Calculated properties

Calculations on CaSb2Br2 (R-3m) with rev-vdW-DF2 yield a formation energy per atom of -1.21 eV atom⁻¹.

Calculations on β-gallium(III) selenide with r2SCAN+D4 yield a formation energy per atom of -0.70 eV atom⁻¹. Measurements on Ga2Se3 (phase not stated) find a formation enthalpy of -406 kJ/mol.

With r²SCAN, we obtain for LiSr2Mg3 (P63/mmc) a formation energy per atom of -0.08 eV atom⁻¹.

With r²SCAN, we obtain for GdRuAl (Cmcm) a formation energy per atom of -0.53 eV atom⁻¹.

Calculations on Ge2Te3I4 (P-3m1) with r2SCAN+D4 yield a formation energy per atom of -0.17 eV atom⁻¹.

With r²SCAN, we obtain for Cu6S5 (R-3) a formation energy per atom of -0.04 eV atom⁻¹.

Calculations on ZrRuSi (P-62m) with r2SCAN+rVV10 yield a formation energy per atom of -1.00 eV atom⁻¹.

Calculations on half-Heusler TiNiGe (F-43m) with r²SCAN yield a formation energy per atom of -0.75 eV atom⁻¹.

With PBEsol, we obtain for Sc2MoC2N (P63/mmc) a formation energy per atom of -0.99 eV atom⁻¹.

With r2SCAN+rVV10, we obtain for Sr(ClO4)2 (P4/nnc) a formation energy per atom of -0.76 eV atom⁻¹. Measurements on Sr(ClO4)2 (phase not stated) find a formation enthalpy of -184.19 kcal/mol (solution calorimetry).

With r²SCAN, we obtain for ThW2O8 (thorium tungstate) (I4/m) a formation energy per atom of -2.81 eV atom⁻¹. Experiment gives ThW2O8 (phase not stated) a formation enthalpy of -710.8 kcal/mol.

Calculations on K2Na2Se3S3 (P21) with r2SCAN+rVV10 yield a formation energy per atom of -0.88 eV atom⁻¹.

With PBEsol, we obtain for Zr2Nb2MoAl (Ama2) a formation energy per atom of -0.18 eV atom⁻¹.

With r²SCAN, we obtain for SrRhTl3 (Pm-3m) a formation energy per atom of -0.16 eV atom⁻¹.

Calculations on AlBr3 (aluminum bromide) (C2/m) with r²SCAN yield a formation energy per atom of -1.25 eV atom⁻¹. Experimentally, AlBr3 (P21/c) has a formation enthalpy of -1.326 eV/atom (298 K).

With r2SCAN+rVV10, we obtain for Hg2SiO4 (Fddd) a formation energy per atom of -1.55 eV atom⁻¹.

With PBE, we obtain for LiAl2 (I4/mmm) a formation energy per atom of -0.09 eV atom⁻¹.

Calculations on RbKSe3 (Cmc21) with r2SCAN+rVV10 yield a formation energy per atom of -0.96 eV atom⁻¹.

Calculations on ordered K0.5Na0.5Bi (P21/c) with r2SCAN+rVV10 yield a formation energy per atom of -0.40 eV atom⁻¹.

Calculations on Ga2S3 (gallium(III) sulfide) (C2/c) with r2SCAN+rVV10 yield a formation energy per atom of -0.76 eV atom⁻¹. Experiment gives Ga2S3 (Cc) a formation enthalpy of -122.8 kcal/mol, or -1.065 eV/atom (298 K).

Calculations on Li2ZnSi (P63/mmc) with r²SCAN yield a formation energy per atom of -0.32 eV atom⁻¹.

Calculations on CaMnZnP2 (P21/m) with r²SCAN yield a formation energy per atom of -0.92 eV atom⁻¹.

Calculations on CuGaTe2 (copper gallium telluride) (P-42c) with r2SCAN+rVV10 yield a formation energy per atom of -0.32 eV atom⁻¹. Experiment gives CuGaTe2 (I-42d) a formation enthalpy of -168.2 kJ/mol.

Calculations on YbGa4 (C2/m) with r²SCAN yield a formation energy per atom of -0.43 eV atom⁻¹.